Crystal	Symmetry	System	Theory	Remark	Result
triclinic V9Se8	P1, #1	-	LDA	-	DOS within ~0.4 eV of E_F 0.653 states/eV per atom
tetragonal nickel aluminum oxide	I4_1/amd, #141	Te at the Ni position (Te_Ni), on 1 of 4 sublattice sites	r2SCAN	-	DOS within ~0.4 eV of E_F 0.105 states/eV per atom; spin polarization P close to the Fermi level -18.07 %; total spin magnetic moment of the cell 4.462 μ_B; maximum site-projected spin moment 1.477 μ_B
monoclinic Hf3CuZn8	Cm, #8	neutral Zn-site vacancy (V_Zn) (site 1 of 4), 36 atoms/cell	AM05	-	DOS within ~0.4 eV of E_F 0.602 states/eV per atom
hexagonal LuAuSi	P-6m2, #187	In at the Si position (In_Si), on 1 of 8 sublattice sites	r2SCAN+SOC	-	DOS within ~0.4 eV of E_F 0.178 states/eV per atom
rhombohedral Pt4Ni3	R3, #146	neutral Pt antisite on the Ni site (Pt_Ni), 28 atoms/cell	r2SCAN+rVV10	-	DOS within ~0.4 eV of E_F 1.028 states/eV per atom; spin polarization P close to the Fermi level -49.75 %; total spin magnetic moment of the cell 16.16 μ_B; maximum site-projected spin moment 1.019 μ_B
cubic YZrZn4	F-43m, #216	neutral Zr-site vacancy (V_Zr), 24 atoms/cell	MGGAC	-	DOS within ~0.4 eV of E_F 0.751 states/eV per atom
tetragonal Mn2CoNi9	P4/mmm, #123	-	r2SCAN+rVV10	-	DOS within ~0.4 eV of E_F 0.725 states/eV per atom; spin polarization P close to the Fermi level -56.46 %; maximum site-projected spin moment 3.642 μ_B
monoclinic BaCaCoN2	C2/m, #12	S at the N position (S_N) (5-fold site), 12.5% S-doped	PBEsol	-	DOS within ~0.4 eV of E_F 0.553 states/eV per atom; spin polarization P close to the Fermi level -33.12 %; total spin magnetic moment of the cell 3.809 μ_B; maximum site-projected spin moment 0.811 μ_B
CuAl2-type iron digermanide	-	Ru at the Ge position (Ru_Ge), on 1 of 16 sublattice sites	r2SCAN	-	DOS within ~0.4 eV of E_F 0.441 states/eV per atom; spin polarization P close to the Fermi level -11.69 %; total spin magnetic moment of the cell 15.81 μ_B; maximum site-projected spin moment 2.240 μ_B
rhombohedral CaCu3S3	R-3, #148	Pb at the Ca position (Pb_Ca), on 1 of 4 sublattice sites	TASK	-	DOS within ~0.4 eV of E_F 0.601 states/eV per atom
tetragonal ZrRhAl2	P4/mmm, #123	-	HISS	-	DOS within ~0.4 eV of E_F 0.415 states/eV per atom
rhombohedral Ni3O8	R-3, #148	S at the O position (S_O) (4-fold site), on 1 of 24 sublattice sites	PBEsol	not the ground state; doubtful	DOS within ~0.4 eV of E_F 0.469 states/eV per atom; spin polarization P close to the Fermi level -12.31 %; total spin magnetic moment of the cell 0.475 μ_B; maximum site-projected spin moment 1.192 μ_B
YSc2Zn	P4/mmm	Ni substituting for Zn, 1 in 8	HSE12	-	DOS within ~0.4 eV of E_F 0.703 states/eV per atom
tetragonal ordered Zr0.5Ti0.5PdCuIn	P-4m2, #115	-	HSE06	-	DOS within ~0.4 eV of E_F 0.339 states/eV per atom
tetragonal LaPdNiSb2	P4/nmm, #129	neutral Ni-site vacancy (V_Ni), 30 atoms/cell	HISS	-	DOS within ~0.4 eV of E_F 0.335 states/eV per atom
fcc copper	-	substitutional vanadium impurity, on 1 of 27 sublattice sites	LDA	-	DOS within ~0.4 eV of E_F 0.435 states/eV per atom; spin polarization P close to the Fermi level 17.62 %; total spin magnetic moment of the cell 2.112 μ_B; maximum site-projected spin moment 1.584 μ_B
hexagonal Al2C	P6_3/mmc, #194	neutral Al antisite on the C site (Al_C), 54 atoms/cell	LDA	-	DOS within ~0.4 eV of E_F 0.168 states/eV per atom
orthorhombic MgScTiS4	Imma, #74	-	HSE06	-	DOS within ~0.4 eV of E_F 0.003 states/eV per atom; maximum site-projected spin moment 0.875 μ_B
Hf3TaSe8	P-3m1	neutral Se vacancy (site 3 of 4), 36-atom cell	rev-vdW-DF2	-	DOS within ~0.4 eV of E_F 0.405 states/eV per atom
monoclinic SrCu12	C2/m, #12	neutral Sr self-interstitial (Sr_i), 26 atoms/cell	PBEsol	-	DOS within ~0.4 eV of E_F 0.344 states/eV per atom
tetragonal CaCu2Zn2	I4/mmm, #139	Ga at the Zn position (Ga_Zn), on 1 of 10 sublattice sites	WC	-	DOS within ~0.4 eV of E_F 0.441 states/eV per atom
tetragonal LaPt3Sn	P4mm, #99	neutral La self-interstitial (La_i), 30 atoms/cell	HSE06	-	DOS within ~0.4 eV of E_F 0.384 states/eV per atom
HfVS4	P-3m1	Bi substituting for Hf, 1 in 6	HSE06+D3(BJ)	-	DOS within ~0.4 eV of E_F 0.110 states/eV per atom; spin polarization P close to the Fermi level 33.49 %; total spin magnetic moment of the cell 5.92 μ_B; maximum site-projected spin moment 1.189 μ_B
rhombohedral HfZn3Al3	R-3m, #166	-	PBEsol	-	DOS within ~0.4 eV of E_F 0.346 states/eV per atom; polycrystalline shear modulus in the Voigt-Reuss-Hill approximation 54.34 GPa; Hill Young's modulus E_H 135.4 GPa; single-crystal elastic constant C11 194.3 GPa; single-crystal elastic constant C12 48.01 GPa; single-crystal elastic constant C13 41.12 GPa